DFT results

| compound | space group | case | functional | remark | result | measured |
|---|---|---|---|---|---|---|
| MgCdZn3Te5 | Cm | - | HSE06 | - | volume per atom 31.1 Å³ per atom | - |
| Cu2SiSe3 | No. 36 | - | HSE06 | - | ρ_calc 5.163 g cm⁻³; mean nearest-neighbor separation 2.314 Å; a-axis length 11.63 Å; b 6.771 Å; cell length c 6.403 Å; average distance between Se and its 4 nearest neighbours 2.393 Å | Cu2SiSe3 (β, monoclinic, Cc): density 5.15 g/cm³ |
| FeCo2Pt | No. 123 | - | AM05 | - | average DOS within approximately ±0.4 eV of the Fermi level 1.072 states/eV per atom; spin polarisation near the Fermi level -41.10 %; largest local magnetic moment (spin contribution) 2.724 μ_B | - |
| Ti4Ag5Au | No. 38 | - | N12 | doubtful: it includes the strain energy of another functional's geometry | ΔH_mix relative to Ti2Au3 (I4/mmm) and Ti2Ag3 (I4/mmm) -7.413 meV per atom | - |
| ScBi2SbSe6 | No. 8 | sheet, 1L nanosheet | LDA | doubtful | ionization potential (IP) 5.91 eV | - |
| V12AlSn3 | No. 202 | - | HSE06 | - | ΔHf -0.16 eV atom⁻¹ | - |
| Mg5PdCu4 | No. 123 | (110) slab, 6.6 Å slab | PET-OMat-S (machine-learned potential) | - | specific surface energy 0.98 J m⁻² | - |
| Pd2CuAl4 | P4/mmm | Ge substituting for Al, 1 in 16 | PBEsol | - | substitution energy E_sub 0.82 eV | - |
| Tl8Ga | No. 12 | - | HSE06 | - | volume per atom 29.1 Å³ per atom | - |
| hafnium(IV) sulfide (HfS2) | - | sheet | HSE06 | - | ionization potential (IP) 6.97 eV | - |
| Y5CuTe4 | I4/m | - | PBEsol | without LO-TO splitting | highest Γ-point phonon frequency 181 1/cm | - |
| AgAl | - | (100) film, roughly 9 Å in thickness, a {110} face of the cubic parent, outermost aluminum substituted with indium | HSE06 | - | work function 4.03 eV | - |
| PtPd2Te3Se3 | No. 156 | (11-20) slab, 7.8 Å slab | PBEsol | - | average DOS within approximately ±0.2 eV of the Fermi level 0.455 states/eV per atom | - |
| LaIrSbO6 | No. 149 | (11-20) slab, 5.3 Å slab | r²SCAN | - | largest local magnetic moment (spin contribution) 0.415 μ_B | - |
| Cu2CrGaO4 | C2/m | Pb substituting for Cu, 1 in 8 | r²SCAN | doubtful | total spin moment per cell 0.000 μ_B; largest local magnetic moment (spin contribution) 2.545 μ_B | - |
| ScGaAl4N6 | No. 156 | neutral Al monovacancy (site 3 of 4), 36-atom supercell | r²SCAN | - | average outward displacement of the defect's nearest neighbors 0.273 Å; largest atomic shift in the host crystal 0.321 Å | - |